First-principles data

crystal	symmetry	system	method	remark	electron affinity [eV]
Sr2Sn3O8	C2/m	(110) surface, 5.6 Å film	r²SCAN	-	3.00
InSbO3	R3m	(11-20) surface, 11.9 Å film	LDA	doubtful: the cells may differ in a second way, such as a distortion that only some of them made, so their differences needn't come from the stated change	4.39
(010)-oriented Mg2Ta2O7 surface	P-1, triclinic	thickness t = 10.3 Å	TASK	-	1.50
InGaAsSb	P3m1	(11-20) surface, 6.5 Å film	HSE06	-	4.17
ScOCl	-	2D sheet	LDA	-	4.38
(001)-oriented MgInBr3 surface	Pnma, orthorhombic	thickness t = 15.1 Å	r²SCAN	-	3.61
(100)-oriented Cs2TlCl5 surface	I4mm, tetragonal	thickness t = 19.3 Å	SOGGA	-	4.64
(11-20)-oriented Na2ThF6 surface	P-31m, trigonal	thickness t = 11.3 Å	HSE06	-	1.24
(100)-oriented Ba2Au2Sn surface	Immm, orthorhombic	thickness t = 4.8 Å	r²SCAN	-	2.41
Ba2Si3O8	P21/c	(100) surface, 12.4 Å film	LDA	-	1.74
KNaHg2Br6	R-3	(11-20) surface, 3.6 Å film	r²SCAN	-	3.50
(100)-oriented CdHg2SeTe2 surface	Imm2, orthorhombic	thickness t = 4.5 Å	r²SCAN	-	4.02
SrGeF6	Fm-3m	(110) surface, 14.9 Å film	r²SCAN	-	2.54
(100)-oriented CdHgZnS3 surface	P21, monoclinic	thickness t = 6.0 Å	BEEF-vdW	-	4.27
(11-20)-oriented ZnHfN2 surface	P3m1, trigonal	thickness t = 4.8 Å	r2SCAN+rVV10	-	2.39
SbSeCl	P63mc	sheet, 1 layer	rVV10	doubtful	5.58